Simulation summary

Au2TeBr6 (space group R-3, No. 148) by r²SCAN+D3(BJ) (remark: doubtful) → harmonic mean of the directional hole effective masses 1.361 m_0
ordered CdBeSe0.5Te1.5 (space group P3m1, No. 156) by GGA-PBEsol → harmonic mean of the directional hole effective masses 0.268 m_0, Hill-averaged shear modulus G_H 20.10 GPa, E_Hill 53.00 GPa, C11 67.71 GPa, C12 35.03 GPa
NaScRuH6 (space group F-43m) by SCAN+rVV10 → harmonic mean of the directional hole effective masses 5.387 m_0
Na2TlAsO4 (space group I-42m, No. 121), constrained to the Na2TlPO4 lattice by MS1 → harmonic mean of the directional hole effective masses 1.173 m_0
SnSi5C6 (space group R3, No. 146) by r²SCAN+rVV10 → harmonic mean of the directional hole effective masses 0.628 m_0
Ca2LaRuO6 (space group C2/m, No. 12) by r²SCAN → harmonic mean of the directional hole effective masses 3.200 m_0, maximum atom-resolved spin moment 2.120 μ_B
ilmenite-type calcium metastannate by r²SCAN (remark: doubtful) → harmonic mean of the directional hole effective masses 2.277 m_0
ordered Mo0.75W0.25Te2 (space group Imm2, No. 44), +0.75% isotropic strain within the (010) plane by r²SCAN+rVV10 → harmonic mean of the directional hole effective masses 1.277 m_0, strain energy per atom 1.278 meV atom⁻¹, mean in-plane stress (negative in compression) 1.139 GPa
SrTa2O6 (strontium metatantalate) (space group P-31m, No. 162) by GLLB-SC → harmonic mean of the directional hole effective masses 1.472 m_0
RbLi2SbCl6 (space group R-3, No. 148) by GGA-PBEsol (remark: doubtful) → harmonic mean of the directional hole effective masses 4.001 m_0
C10H5ClSe3 (space group P-1, No. 2) by rVV10 → harmonic mean of the directional hole effective masses 1.613 m_0
ordered In0.625Ga0.375P0.5As0.5 (space group R3m, No. 160) by r²SCAN → harmonic mean of the directional hole effective masses 0.135 m_0
Rb2CaMgBi2 (space group P-4m2) by GGA-PBEsol → harmonic mean of the directional hole effective masses 0.683 m_0, Hill-averaged shear modulus G_H 10.49 GPa, E_Hill 26.58 GPa, C11 39.58 GPa, C12 8.31 GPa
HfTiNi2Si2 (space group R3m), -1.5% biaxial strain in the (0001) plane, other dimensions held by GGA-PBEsol → harmonic mean of the directional hole effective masses 0.939 m_0, mean in-plane stress (negative in compression) -6.478 GPa
carbon dioxide-I, under 2 GPa by MS2 (remark: doubtful) → harmonic mean of the directional hole effective masses 4.095 m_0
C17H10N5O8Se4 (space group P-1, No. 2) by rMS-RPBEl → harmonic mean of the directional hole effective masses 2.247 m_0
Pb4CdS2Se3 (space group R-3m, No. 166), constrained to the Pb4MgS2Se3 lattice by AM05+U → harmonic mean of the directional hole effective masses 0.181 m_0
Pb7Se6Te (space group R3m, No. 160) by GGA-PBEsol → harmonic mean of the directional hole effective masses 0.563 m_0
skippenite (Bi2Se2Te) (space group R-3m, No. 166), +4.5% isotropic strain within the (11-20) plane by vdW-DF-cx → harmonic mean of the directional hole effective masses 0.536 m_0
NaLiZnTe2 (space group P3m1, No. 156), +3% (0001) biaxial strain, out-of-plane dimension fixed by r²SCAN → harmonic mean of the directional hole effective masses 0.450 m_0, strain energy per atom 10.63 meV atom⁻¹, mean in-plane stress (negative in compression) 2.099 GPa
1T-PtS2 (space group P-3m1), +2% biaxial strain in the (10-10) plane by GLLB-SC → harmonic mean of the directional hole effective masses 0.584 m_0
BaCaAsBr (space group R-3m, No. 166) by r²SCAN (remark: doubtful) → harmonic mean of the directional hole effective masses 8.567 m_0
M'-lutetium orthotantalate, +0.75% isotropic strain within the (010) plane by GGA-PBEsol → harmonic mean of the directional hole effective masses 1.884 m_0, median energy of optical transitions 8.424 eV, strain energy per atom 1.305 meV atom⁻¹, mean in-plane stress (negative in compression) 2.576 GPa
Ba3RhC3N3 (space group P63/m, No. 176) by GGA-PBEsol → harmonic mean of the directional hole effective masses 1.297 m_0